{"compound": "MoOF4* + Zn* → MoOF3* + ZnF* step on the (110) surface of Mo", "method": "rev-vdW-DF2", "remark": "this method missed its lab check; only an estimate, as no saddle converged; further bonds break past the saddle", "activation energy Ea (reference: reactants adsorbed separately) [eV]": 0.53}